With DFT (r2SCAN), we obtain for C_Ge at a Lomer edge dislocation in germanium in Fd-3m, #227 (Burgers vector 1/2⟨110⟩, line along ⟨110⟩, glide plane (001), core structure: 5/7 ring, one defect per 16.1 Å of line) (remark: the crystal between the cell's cores is strongly sheared) a d_NN(C) at the dislocation core, q = 0 of 2.01 Å, a q_Löwdin(C) at the dislocation core, defect charge q = 0 of -0.67 e, a distance of the lowest-energy site from the dislocation core centre, charge state 0 of 4.5 Å and a percentage excess in Voronoi volume, in the pristine core, at its preferred site in charge state 0 of -10.7 %.

Calculations on C substituting for P at the Ga core of the Lomer edge dislocation in gallium monophosphide in F-43m, #216 (Burgers vector 1/2⟨110⟩, line along ⟨110⟩, glide plane (001), core structure: 5/7 ring, one defect per 15.4 Å of line) with DFT (r2SCAN) (remark: the crystal between the cell's cores is strongly sheared) yield a d_NN(C) at the dislocation core, q = -1 of 1.96 Å, a q_Löwdin(C) at the dislocation core, defect charge q = -1 of -0.79 e, a distance of the lowest-energy site from the dislocation core centre, charge state -1 of 5.7 Å and a percentage excess in Voronoi volume, in the pristine core, at its preferred site in charge state -1 of -7.2 %.

Calculations on C interstitial at a prismatic ⟨a⟩ edge dislocation in cobalt metal in P63/mmc, #194 (1/3⟨11-20⟩(1-100) slip system, line direction ξ = [0001], 1 defect per 8.2 Å of line length) with RPBE yield a bulk value of the shortest C bond length of 1.86 Å, a Lowdin charge of C, bulk of -0.98 e and a Hirshfeld moment on the C atom in the bulk crystal of 0.07 μB.

Calculations on interstitial carbon atom at the 1/2⟨111⟩ screw dislocation in columbium in Im-3m, #229 (1/2⟨111⟩ dislocation, line along ⟨111⟩, one defect every 8.5 Å along the dislocation) with DFT (PBEsol) yield a d_NN(C) at the dislocation core of 2.09 Å, a Löwdin Q(C), core site of -0.66 e, a distance from the dislocation core center to the most stable site of 3.7 Å and a Voronoi excess volume of its most favourable core site before segregation of 1.1 %.